DFT results

hexagonal CaHgAs (P6_3mc, No. 186) (constrained to the CaAuAs lattice) was studied in vdW-DF2, where its D(E) averaged from about 0.2 eV below to about 0.2 eV above E_F equals 0.375 states/eV per atom.
orthorhombic TiNb3B4 (Pmm2, No. 25) was studied in HSE06, where its calculated band gap equals 0.00 eV.
Within DD-r2SCANH, SiH3F (P21/c) (+0.75% shear strain between [001] and [010]) is found to have a calculated band gap of 10.52 eV.
Within B1WC, BaBiCuSe3 (Cmcm) (on the lattice of BaBiCuTe3) is found to have a calculated band gap of 1.47 eV.
CrMoB8 (Pmn21) (at 8 GPa) was studied in r²SCAN, where its D(E) averaged from about 0.4 eV below to about 0.4 eV above E_F equals 0.095 states/eV per atom.
Within PBEsol+D3(BJ), tetragonal Sr2Ca2AsBiO (I4mm, No. 107) ((110) biaxial strain, ε = +3%) (remark: doubtful) is found to have a harmonic mean of the directional hole effective masses of 0.255 m_e.
LaCdPb (P63mc) was studied in LDA (VWN), where its calculated band gap equals 0.00 eV.
Within GGA-PBEsol, Al2Ga6P2Sb5As (Cm) is found to have a cell volume per atom of 25.7 Å3/atom.